LiCo₂F₇ in C2/c, monoclinic
functional: PBE+U
mean atomic volume: 11.4 Å³/atom

ScFe₃Mn₃Sn₆ in P6mm, hexagonal, +1.5% biaxial strain parallel to (0001), zero out-of-plane strain
functional: DFT-PBE
remark: doubtful: the average over energy may be far from the value at the Fermi level itself, and can even change the other way
density of states within about 0.4 eV of the Fermi energy: 0.709 states/eV per atom

CdSnO2 in P4mm, at 1.5 GPa
functional: DFT (LDA)
calculated minimum direct band gap: 0.931 eV

Ti₂VPtAl₄ in Pmmm, orthorhombic, external pressure of 4 GPa
functional: PW91
density of states within about 0.2 eV of the Fermi energy: 0.627 states/eV per atom
near-EF spin polarization: 48.98 %
highest spin moment of any atom: 0.984 μB

Li₃CuCr₂F₁₂ in P3̄, trigonal
functional: DFT-r2SCAN
net magnetization: 0.22 μB/atom

SbOH in Fddd, orthorhombic, external pressure of 9 GPa
functional: DFT-PBE
mean atomic volume: 13.0 Å³/atom

Cs₂PbCdCl₆ in P4/mmm, tetragonal
functional: DFT-PBEsol
mean atomic volume: 32.0 Å³/atom

BaSrZr₂O₆ in Cmmm, orthorhombic
functional: DFT-r2SCAN
mean atomic volume: 14.5 Å³/atom